Simulation summary

Task: estimate the r2SCAN meta-GGA result for the C-S pair (interstitial C and S on Ru's site) in Ru in P63/mmc (96-site supercell, 4.73 Å apart, sharing no host neighbours, C beside 6 Ru).
Answer: displacement of S off the lattice site 0.48 Å

Q: What does rev-vdW-DF2//r2SCAN+rVV10 give for bare Co(0001) following hydrogen adsorption, 28.5 × 10¹⁴ cm⁻² H added (0.63 nm² cell) (remark: a lower structure may exist; its electronic state is in doubt; r2SCAN+rVV10 missed its lab check on level shifts)?
A: The work function is 5.10 eV and the change in work function from the unmodified surface is -0.13 eV.

Q: What does r2SCAN meta-GGA give for Ca on La's site in hexagonal La2O3 in P-3m1?
A: The distance from the Ca atom to its nearest neighbour, O (charge +1) is 2.25 Å, the displacement of the Ca atom from the lattice site (charge +1) is 0.31 Å, the distance from the Ca atom to its nearest neighbour, O (charge -1) is 2.29 Å and the displacement of the Ca atom from the lattice site (charge -1) is 0.15 Å.

Task: estimate the r2SCAN meta-GGA result for a C-on-Al substitution (CAl) in α-aluminium oxide in R-3c, rhombohedral (net spin 2 μB at charge +3 and 1 μB at charge +2) (remark: one charge would lose its carrier to a band; such values missed their lab check).
Answer: effective phonon energy (charge +3, along the +3/+2 configuration coordinate) 43 meV, relaxation energy (charge +2, from the geometry of charge +3) 0.76 eV, Huang Rhys factor (charge +2, from the geometry of charge +3) 11, effective phonon energy (charge +2, along the +3/+2 configuration coordinate) 51 meV and emission width at 0 K (electron capture at charge +3) 0.57 eV

Task: estimate the r2SCAN+rVV10 result for a surface Si atom (bonded to 3 Si, and to F of the adsorbate; 2.0 Å below the adsorbate-free surface's top heavy atom) beside reacted XeF2 (split into Xe (with no bond to the surface), CH3F (with CH3 from the slab, with no bond to the surface) and F (on Si)) on Si(111), with one CH3 on each top Si atom (coverage 0.87 per nm²) (remark: other products may be lower).
Answer: bond length Si-Si 2.35 Å and bond length Si-F (to the adsorbate) 1.64 Å

Task: estimate the HSE06 hybrid DFT result for B on Se's site in MgZn3Se4 in P-43m (an ordered alloy) (remark: this charge state isn't settled).
Answer: distance from the B atom to its nearest neighbour, Zn (charge 0) 2.12 Å, displacement of the B atom from the lattice site (charge 0) 0.33 Å, distance from the B atom to its nearest neighbour, Zn (charge -1) 2.06 Å, displacement of the B atom from the lattice site (charge -1) 0.29 Å, distance from the B atom to its nearest neighbour, Zn (charge -2) 2.03 Å and displacement of the B atom from the lattice site (charge -2) 0.13 Å

Task: estimate the transition-state theory on PBEsol with r2SCAN+rVV10's prefactor result for Ti/W(110) (single adatom, 1.5% biaxial compression) (remark: not checked against measurements).
Answer: rate per path of hopping in the easiest direction (25 °C) 40000 s⁻¹, rate per path of hopping in the easiest direction (100 °C) 1.5e+06 s⁻¹, rate per path of hopping in the easiest direction (250 °C) 9.9e+07 s⁻¹ and rate per path of hopping in the easiest direction (400 °C) 9.9e+08 s⁻¹

Task: estimate the HSE06 hybrid DFT result for a Sn–Y defect pair (SnHf–YHf) in monoclinic hafnium dioxide (charge +1, spin 1, about C1 symmetry, nucleus: O with 3 Hf at 2.03 to 2.16 Å, 2.76 Å from the atom with the most spin).
Answer: isotropic ¹⁷O hyperfine coupling a -4.34 MHz, axial ¹⁷O hyperfine coupling b (A∥ = a + 2b) -4.88 MHz, quadrupole coupling eQVzz/h of ¹⁷O -1.27 MHz, field-gradient asymmetry η 0.55, net spin on the atom (in its Voronoi cell) 0.055 electrons and net s spin on the atom (in its PAW sphere) 0.002 electrons

Q: What does DD-r2SCAN give for a S–Ti defect pair (SC–TiSi) in 4H-carborundum (in its lowest form at each charge) (remark: not checked against measurements)?
A: The relaxation volume (charge +2, Fermi level at the valence band top) is 13.3 Å³, the relaxation volume (charge +2, Fermi level at the conduction band bottom) is 14.3 Å³, the slope of the formation energy with tensile biaxial strain in the (001) plane (charge +2, Fermi level at the valence band top) is -567 meV/% and the slope of the formation energy with tensile strain under uniaxial stress along [100] (charge +2, Fermi level at the valence band top) is -226 meV/%.

Task: estimate the r2SCAN meta-GGA result for rhenium grain-boundary diffusion along the CSL Σ5 (210)[001] symmetric tilt boundary in face-centred cubic rhodium (remark: this method missed its lab check; not relaxed in its magnetic state).
Answer: activation energy in the easiest direction minus the bulk's -2.18 eV and activation energy in the easiest direction minus the bulk's, plus the segregation energy -2.29 eV

Q: What does rev-vdW-DF2//r2SCAN+rVV10 give for GaMe3 adsorbed on fluorinated MgO(111), with 13.1 bridging F per nm² (coverage 1.09 per nm², intact) (remark: not checked against measurements)?
A: The adsorption energy (negative if bound) is -0.33 eV.

Task: estimate the RPBE on rescaled PBEsol geometries result for a freestanding (111) thin film (t = 0.8 nm) of nickel in Fm-3m, cubic (4 atomic layers).
Answer: largest atomic magnetic moment 0.70 μB, lowest atomic magnetic moment (negative if opposed to the largest) 0.69 μB and net sum of the atomic magnetic moments (per 4-atom cell) 2.78 μB

Q: What does DD-PBE0 on HSE06 geometries give for a La–Ti defect pair (LaZr–TiHf) in ordered Hf<sub>0.5</sub>Zr<sub>0.5</sub>O<sub>2</sub> in Pc, monoclinic (polar orthorhombic phase, Hf and Zr in alternate (001) planes, charge -2, spin 1/2, about C1 symmetry, nucleus: O with 1 Ti at 2.10 Å, 2 Zr at 2.13 to 2.26 Å and 1 Hf at 2.21 Å, 2.1 Å from the atom with the most spin)?
A: The isotropic ¹⁷O hyperfine coupling a is 2.63 MHz, the axial ¹⁷O hyperfine coupling b (A∥ = a + 2b) is -1.63 MHz, the quadrupole coupling eQVzz/h of ¹⁷O is -1.28 MHz and the net spin on the atom (in its Voronoi cell) is 0.014 electrons.

Task: estimate the r2SCAN on r2SCAN+rVV10 geometries result for one N2 molecule in amorphous phase of GeSe<sub>2</sub> (at one cell's bottleneck, centred 2.4 Å from the nearest atom of the undisturbed glass, closest contact N to Se 2.90 Å) (remark: not checked against measurements; a learned potential made the glass; counted from a lower form of the glass; the top is approximate, as no saddle converged).
Answer: barrier to diffusion (highest point of the easiest path through the glass, relative to the lowest site) 1.10 eV

Q: What does r2SCAN meta-GGA give for O interstitial in amorphous In-Zn-O (In:Zn = 2:1) (charge 0, as a peroxide ion, with O bonded to In at 2.21 Å, In at 2.37 Å, and O bonded to In at 2.18 Å, In at 2.18 Å) (remark: a learned potential made the glass)?
A: The O-O bond length is 1.478 Å, the highest harmonic wavenumber of the defect's atoms, with the host held is 886 cm-1 and the mean Bader charge of that O is -0.71 e.

Q: What does r2SCAN on r2SCAN+rVV10 geometries give for intact adsorbed SiMe3(OMe) on clean Ge(100)-p(2×2) with buckled dimers (coverage 0.78 per nm²)?
A: The shift of the vacuum level by the adsorbate (relative to the adsorbate-free surface) is -0.95 eV.